DFT results

Task: estimate the PBEsol+DMFT result for W3Ti (Immm, orthorhombic).
Answer: theoretical band gap Eg 0.00 eV

Task: estimate the DFT-LDA result for RhMo3 (Pm-3n, cubic).
Answer: theoretical band gap Eg 0.00 eV